DFT results

compound & space group & functional & result \\
\hline
Sr6Al7O16F & I-42d, #122 & DFT (r2SCAN) & electron density of states mass 0.54 m_e; effective density of conduction states at 300 K 1e+19 per cm³; distance to the next conduction band 1.06 eV; hole mass 28 m_e; hole density of states mass 18 m_e; effective density of valence states at 300 K 1.9e+21 per cm³ \\
AgAlS2 & R-3m & DFT (r2SCAN) & electron density of states mass 1.2 m_e; effective density of conduction states at 300 K 3.4e+19 per cm³; distance to the next conduction band 1.76 eV; hole mass 0.75 m_e; hole density of states mass 3.0 m_e; effective density of valence states at 300 K 1.3e+20 per cm³ \\
Ca2VO4Br & Pbcm, #57 & DFT (r2SCAN) & electron density of states mass 12 m_e; effective density of conduction states at 300 K 1e+21 per cm³; distance to the next conduction band 0.00 eV; hole mass 1.5 m_e; hole density of states mass 5.8 m_e; effective density of valence states at 300 K 3.5e+20 per cm³ \\
ScZrV2O6 & P1, #1 & r2SCAN+U & electron density of states mass 29 m_e; effective density of conduction states at 300 K 3.9e+21 per cm³; distance to the next conduction band of its spin 0.88 eV; hole mass 10 m_e; hole density of states mass 9.8 m_e; effective density of valence states at 300 K 7.7e+20 per cm³ \\